Computed values

| crystal | case | theory | remark | ⟨E_ads⟩ per N, reference NH3(g) − 3/2 H2(g), negative if exothermic [eV] |
|---|---|---|---|---|
| atomic N overlayer on W(110) | nitrogen coverage 10.5 nm⁻² | r²SCAN+rVV10 on rescaled rev-vdW-DF2 geometries | the same calculation in rev-vdW-DF2 missed its lab check on pure metals | -0.61 |